Computed values

formula, symmetry, functional, result
V4Pt5Pd, "P4/mmm, tetragonal", r²SCAN, formation energy -0.55 eV/atom
Na2Sb2TeSe3, "P1, triclinic", r²SCAN, formation energy -0.69 eV/atom
Cs2Cd2AsBi, P4mm, PET-OMAD-S (machine-learned potential), shear modulus (Hill average) 12.12 GPa; Young's modulus (Hill average) 29.92 GPa; elastic constant C11 41.07 GPa; elastic constant C12 8.35 GPa; elastic constant C13 12.07 GPa; elastic constant C33 24.93 GPa
YLa2O4Cl, P4/mmm, SevenNet-l3i5 (machine-learned potential), elastic constant C11 141.4 GPa; elastic constant C12 54.24 GPa; elastic constant C13 16.11 GPa; elastic constant C33 64.24 GPa; elastic constant C44 -10.10 GPa